First-principles data

When BaHgGeSe4 [Ama2, No. 40] is calculated with AMSET (r2SCAN's bands fitted to HSE06's, with spin-orbit coupling), the AMSET carrier mobility at a p-type doping level of 10¹⁹ cm⁻³ and T = 300 K is 22 cm² V⁻¹ s⁻¹.

When the (01-13) face of Mg2HfZr3N6 [P3m1, No. 156] is calculated with DFT-r2SCAN, the surface energy per unit area is 1.9 J/m².

We ran DFT-r2SCAN on the (001) face of ZrWCo [Imma, No. 74] and found that its surface energy per unit area is 2.7 J/m².

We ran DFT-r2SCAN on Sc3Ga4O10 [R-3m, No. 166] (spin-orbit: if heavy) and found that its r2SCAN resistivity of a square wire of width 8 nm at room temperature, including any spin-orbit correction is 79.8 micro-ohm cm.

When Zr4WGe3 [P-31m, No. 162] is calculated with DFT-r2SCAN, the enthalpy of formation is -0.7 eV atom⁻¹.

We ran DFT-r2SCAN on ZnBeO2 [I-42d, No. 122] and found that its ε∞ (r2SCAN) is 3.57.

We ran revTPSS on lead fluorobromide (PbBrF) [Pnma, No. 62] and found that its total magnetic moment per atom is 0.0 μB per atom.

When Sc5Se6 [C2/m, No. 12] is calculated with DFT-r2SCAN, the lowest principal plasma energy is 3.52 eV, the intermediate-to-maximum principal plasma frequency ratio is 0.85, the solar absorptivity of a planar surface is 59 %, the visible light transmission (VLT) at 10 nm film thickness is 82 %, the plasmonic figure of merit −ε′/ε″ at 633 nm is 0.00 and the optical reflectivity at a wavelength of 633 nm is 9 %.

We ran an optimally tuned hybrid with spin-orbit coupling on rock salt magnesium selenide [Fm-3m, No. 225] and found that its theoretical energy gap is 3.2 eV. Experimentally, MgSe (zinc blende, F-43m) has a band gap of 4.05 eV (300 K).

When orthorhombic barium disilicide is calculated with DFT-HSE06, the total magnetic moment per atom is 0.0 μB per atom.

When Mg2ZnO3 [Immm, No. 71] is calculated with DFT-r2SCAN, the atomic volume is 9 Å³ per atom.

We ran DFT-PBEsol on Ti4ON4 [I4/m, No. 87] and found that its ρ_calc is 4.94 g cm⁻³, its ΔE vs. competing phases is 33 meV/atom and its DOS at EF is 0.25 per eV per atom.

We ran r2SCAN+U on Cs4Cu6O5 [P31m, No. 157] and found that its elastic shear modulus is 8 GPa and its modulus of elasticity is 21 GPa.

When InB3O6 [R-3, No. 148] is calculated with DFT-r2SCAN, the atomic volume is 11 Å³ per atom.

We ran DFT-r2SCAN on Ba4Nb3O10 [I4/mmm] and found that its elastic shear modulus is 74 GPa and its modulus of elasticity is 190 GPa.

When LaCu3Au2 [P6/mmm, No. 191] is calculated with DFT-r2SCAN, the atomic volume is 18 Å³ per atom.

When TiVPt4 [Pmmm, No. 47] is calculated with DFT-PBEsol, the atomic volume is 15 Å³ per atom.

When the (110) face of Mg5In2Ga [I4/mcm, No. 140] is calculated with DFT-r2SCAN, the surface energy per unit area is 0.6 J/m².

When Re4Os2Ir [P6_3/mmc, No. 194] is calculated with DFT-r2SCAN, the total magnetic moment per atom is 0.0 μB per atom.

We ran AMSET without the carriers' screening of phonons (r2SCAN's bands fitted to HSE06's, with spin-orbit coupling) on HfBr2 [P63/mmc] (temperature: 600, bands: hse06, carriers: holes, doping: 19) and found that its μh (AMSET, 600 K) is 185 cm² V⁻¹ s⁻¹, its μh (AMSET, 600 K, second-best axis) is 261 cm² V⁻¹ s⁻¹, its relative contribution of polar optical phonons to hole scattering in the pure crystal at 600 K is 92 %, its inverse hole lifetime due to polar phonons in the impurity-free crystal at 600 K is 16.1 per ps, its AMSET carrier mobility at a p-type doping level of 10¹⁹ cm⁻³ and T = 600 K is 83 cm² V⁻¹ s⁻¹ and its electrical conductivity σ computed with AMSET for 10¹⁹ cm⁻³ hole doping at 600 K is 133 S/cm.

When SnSbP [Pbam, No. 55] is calculated with r2SCAN+rVV10, the total magnetic moment per atom is 0.0 μB per atom.

When Sc3Ir4In [Im-3m, No. 229] is calculated with DFT-r2SCAN, the ρ_calc is 12.81 g cm⁻³, the ΔE vs. competing phases is 3 meV/atom, the cohesive energy is 6.30 eV atom⁻¹ and the DOS at EF is 0.11 per eV per atom.

We ran G0W0 from r2SCAN, before the exciton on MgZnAl2Sb2Te2 [P21] and found that its theoretical G₀W₀ quasiparticle gap (excitonic effects neglected) is 2.58 eV.

We ran DFT-r2SCAN on Li4ON2 [Imm2] and found that its enthalpy of formation is -1.0 eV atom⁻¹.